CoIr2NiAl4 (I4mm) / SevenNet-l3i5 (machine-learned potential) (remark: doubtful: it relaxed to a cell whose proportions differ from the given one's by over 8%) / stiffness matrix element C44: 77.76 GPa / Poisson's ratio (Hill): 0.377 / polycrystalline longitudinal elastic wave velocity v_l: 5.387 km/s / aggregate shear-wave velocity V_S: 2.397 km/s / Debye temperature from elastic constants: 342.5 K
barium zinc boride BaZn2B2 (I4/mmm, tetragonal) / PET-OMat-S (machine-learned potential) / stiffness matrix element C44: 42.70 GPa / Poisson's ratio (Hill): 0.220 / polycrystalline longitudinal elastic wave velocity v_l: 4.458 km/s / aggregate shear-wave velocity V_S: 2.671 km/s / Debye temperature from elastic constants: 339.5 K
titanium nickel silicide TiNiSi2 (P4/mmm, tetragonal) / PET-OMat-S (machine-learned potential) / stiffness matrix element C44: 60.49 GPa / Poisson's ratio (Hill): 0.341
rubidium sodium bismuth chloride Rb2NaBiCl6 (P4/mmm, tetragonal) / PET-MAD-S 1.6 (machine-learned potential) / stiffness matrix element C44: 4.25 GPa
PbGeSi14 (P-42m, tetragonal) / GFN1-xTB (tight binding) / stiffness matrix element C44: 48.29 GPa
Ag3AsO3 (R3c, rhombohedral) / SevenNet-0 (machine-learned potential) / stiffness matrix element C44: 17.60 GPa / Poisson's ratio (Hill): 0.367 / polycrystalline longitudinal elastic wave velocity v_l: 3.512 km/s / aggregate shear-wave velocity V_S: 1.608 km/s / Debye temperature from elastic constants: 221.1 K
Cu2ZrBi2 intermetallic (P-3m1, trigonal) / PET-OMAD-S (machine-learned potential) / stiffness matrix element C44: 8.11 GPa / Poisson's ratio (Hill): 0.312 / polycrystalline longitudinal elastic wave velocity v_l: 2.646 km/s / aggregate shear-wave velocity V_S: 1.383 km/s / Debye temperature from elastic constants: 162.9 K
purple plague (Al2Au) / PBE / stiffness matrix element C44: 49.25 GPa / Poisson's ratio (Hill): 0.338 / polycrystalline longitudinal elastic wave velocity v_l: 4.565 km/s / aggregate shear-wave velocity V_S: 2.260 km/s / Debye temperature from elastic constants: 285.0 K [experiment: Debye temperature = 297 K (CaF2 type, calorimetric, from 1.4-4.2 K heat capacity, low-temperature calorimetry)]
PbSiGe2 (R3m, rhombohedral) / PET-OMAD-S (machine-learned potential) / stiffness matrix element C44: 18.67 GPa
Pb2CGe (R3m, rhombohedral) / PET-OMat-S (machine-learned potential) / stiffness matrix element C44: 17.99 GPa
tin germanide SnGe (P63mc, hexagonal) / GFN1-xTB (tight binding) / stiffness matrix element C44: 19.33 GPa / Poisson's ratio (Hill): 0.339 / hardness (Vickers, empirical estimate): 3.527 GPa / polycrystalline longitudinal elastic wave velocity v_l: 4.128 km/s / aggregate shear-wave velocity V_S: 2.039 km/s / Debye temperature from elastic constants: 223.7 K
ScGaN2 (P4/mmm), on the lattice of ScInN2 / PBEsol / stiffness matrix element C44: 126.9 GPa
Mg2Hg2S3Se (R3m, rhombohedral) / MACE-MPA-0 (machine-learned potential) / stiffness matrix element C44: 13.72 GPa / Poisson's ratio (Hill): 0.351 / polycrystalline longitudinal elastic wave velocity v_l: 3.807 km/s / aggregate shear-wave velocity V_S: 1.822 km/s / Debye temperature from elastic constants: 205.6 K
InAuCuSn (P3m1) / MACE-MPA-0 (machine-learned potential) / stiffness matrix element C44: 26.04 GPa / Poisson's ratio (Hill): 0.376 / polycrystalline longitudinal elastic wave velocity v_l: 3.141 km/s / aggregate shear-wave velocity V_S: 1.401 km/s / Debye temperature from elastic constants: 169.8 K
InAlO3 (R3c) / SevenNet-0 (machine-learned potential) / stiffness matrix element C44: 71.94 GPa
CuAu-ordered InGaSb2 / r2SCAN / stiffness matrix element C44: 33.45 GPa / Poisson's ratio (Hill): 0.264 / hardness (Vickers, empirical estimate): 3.949 GPa / polycrystalline longitudinal elastic wave velocity v_l: 3.833 km/s / aggregate shear-wave velocity V_S: 2.171 km/s / Debye temperature from elastic constants: 226.3 K